Calculated properties

CuFeV$_4$O$_{12}$ (C2) / r2SCAN+U / density ρ 3.55 g/cm3 / energy relative to competing phases 21 meV per atom
zinc blende mercury(II) selenide (F-43m) / r2SCAN+rVV10 / density ρ 8.00 g/cm3 / energy relative to competing phases 24 meV per atom / cohesive energy of the solid 1.95 eV/atom / density of states at the Fermi energy 0.01 per eV per atom [expt.: density 8.245 g/cm³ (298 K), cohesive energy 80 kcal/mol, or 1.73 eV per atom]
olivine Mn$_2$GeS$_4$ / r2SCAN / density ρ 3.64 g/cm3 / energy relative to competing phases -3 meV per atom / cohesive energy of the solid 3.97 eV/atom [expt.: density 3.59 g/cm³ (olivine, X-ray density)]
Ac$_2$Cu (C2/m) / r2SCAN+rVV10 / density ρ 8.70 g/cm3 / energy relative to competing phases 31 meV per atom / cohesive energy of the solid 4.00 eV/atom / density of states at the Fermi energy 0.94 per eV per atom
In$_4$C$_3$ (R-3m) / r2SCAN / density ρ 6.93 g/cm3 / energy relative to competing phases 887 meV per atom / cohesive energy of the solid 3.75 eV/atom / density of states at the Fermi energy 0.01 per eV per atom
Nb2Mn3Si (P63/mmc) / r2SCAN / density ρ 7.66 g/cm3 / energy relative to competing phases 25 meV per atom / cohesive energy of the solid 4.84 eV/atom / density of states at the Fermi energy 0.83 per eV per atom
PrGeSi (I4$_1$md) / r2SCAN / density ρ 5.99 g/cm3 / energy relative to competing phases 67 meV per atom / density of states at the Fermi energy 0.43 per eV per atom
RhCuGa$_2$ (Cmme) / r2SCAN / density ρ 9.46 g/cm3 / energy relative to competing phases -17 meV per atom / cohesive energy of the solid 4.23 eV/atom / density of states at the Fermi energy 0.11 per eV per atom
Ag2CO3 (P21/m) / r2SCAN / density ρ 6.10 g/cm3 / energy relative to competing phases -56 meV per atom / cohesive energy of the solid 4.48 eV/atom [expt.: density 6.077 g/cm³ (monoclinic, 293 K)]
NiGaSn (F-43m) / r2SCAN+rVV10 / density ρ 8.04 g/cm3 / energy relative to competing phases 37 meV per atom / cohesive energy of the solid 4.04 eV/atom / density of states at the Fermi energy 0.31 per eV per atom
Hf$_6$CN$_2$ (P-31m) / r2SCAN / density ρ 12.98 g/cm3 / energy relative to competing phases 19 meV per atom / cohesive energy of the solid 7.31 eV/atom / density of states at the Fermi energy 0.81 per eV per atom
SrBiSe2F (P4/nmm) / optB86b-vdW / density ρ 6.25 g/cm3 / energy relative to competing phases 18 meV per atom
GaMoO3 (C2/c) / r2SCAN+U / density ρ 5.46 g/cm3 / energy relative to competing phases 92 meV per atom
Ta$_2$Mo (I4/mmm) / revTPSS / density ρ 15.09 g/cm3 / density of states at the Fermi energy 0.93 per eV per atom
Ti$_2$V$_2$C$_3$ (C2/c) / r2SCAN / density ρ 5.14 g/cm3 / energy relative to competing phases 17 meV per atom / cohesive energy of the solid 6.74 eV/atom / density of states at the Fermi energy 0.46 per eV per atom
CdBeS2 (I-42d) / r2SCAN / density ρ 4.04 g/cm3 / energy relative to competing phases 36 meV per atom / cohesive energy of the solid 3.67 eV/atom
weberite-type Y$_3$TaO$_7$ (C222$_1$) / r2SCAN / density ρ 6.35 g/cm3 / energy relative to competing phases -12 meV per atom / cohesive energy of the solid 7.37 eV/atom
RuRh$_2$ (I4/mmm) / r2SCAN+rVV10 / density ρ 12.56 g/cm3 / energy relative to competing phases 5 meV per atom / cohesive energy of the solid 6.11 eV/atom / density of states at the Fermi energy 0.91 per eV per atom
thortveitite-type indium digermanate (C2/m) / r2SCAN / density ρ 5.66 g/cm3 / energy relative to competing phases -5 meV per atom / cohesive energy of the solid 4.79 eV/atom
CsPrCdTe$_3$ (Cmcm) / HSE06 / density ρ 5.24 g/cm3 / energy relative to competing phases -12 meV per atom [expt.: density 5.515 g/cm³ (orthorhombic, calculated from X-ray cell)]
PaIn (P-6m2) / r2SCAN / density ρ 11.64 g/cm3 / energy relative to competing phases 49 meV per atom / cohesive energy of the solid 4.47 eV/atom / density of states at the Fermi energy 1.37 per eV per atom
HgIn$_4$Te$_3$ (C2/m) / r2SCAN / density ρ 6.05 g/cm3 / energy relative to competing phases 90 meV per atom / cohesive energy of the solid 2.38 eV/atom
SrCaMnO$_4$ (I4mm) / r2SCAN+U / density ρ 4.81 g/cm3 / energy relative to competing phases 18 meV per atom
PtTe$_5$ (P2/m) / r2SCAN+rVV10 / density ρ 7.91 g/cm3 / energy relative to competing phases 39 meV per atom / cohesive energy of the solid 3.28 eV/atom / density of states at the Fermi energy 0.27 per eV per atom
Ti$_6$C$_3$O$_2$ (C2/m) / r2SCAN / density ρ 4.98 g/cm3 / energy relative to competing phases -40 meV per atom / cohesive energy of the solid 6.83 eV/atom / density of states at the Fermi energy 0.31 per eV per atom
hexagonal Fe$_3$Ge / r2SCAN / density ρ 8.13 g/cm3 / energy relative to competing phases 37 meV per atom / cohesive energy of the solid 4.51 eV/atom / density of states at the Fermi energy 0.53 per eV per atom
LiHf$_3$N$_4$ (I4/mmm) / r2SCAN / density ρ 11.18 g/cm3 / energy relative to competing phases 13 meV per atom / cohesive energy of the solid 6.83 eV/atom / density of states at the Fermi energy 0.13 per eV per atom
NbTe$_3$ (Cmcm) / optB86b-vdW / density ρ 7.49 g/cm3 / energy relative to competing phases 2 meV per atom / density of states at the Fermi energy 0.48 per eV per atom
Sr3CaO4 (Pm-3m) / r2SCAN / density ρ 4.64 g/cm3 / energy relative to competing phases 37 meV per atom / cohesive energy of the solid 5.35 eV/atom
LaRh$_2$Si$_2$ (I4/mmm) / r2SCAN / density ρ 7.56 g/cm3 / energy relative to competing phases -61 meV per atom / cohesive energy of the solid 5.95 eV/atom / density of states at the Fermi energy 0.50 per eV per atom
InV$_3$O$_8$ (P1) / r2SCAN+U / density ρ 4.41 g/cm3 / energy relative to competing phases 88 meV per atom
Ga1 Na1 Te2 (No. 140) / r2SCAN+rVV10 / density ρ 5.08 g/cm3 / energy relative to competing phases -2 meV per atom / cohesive energy of the solid 2.99 eV/atom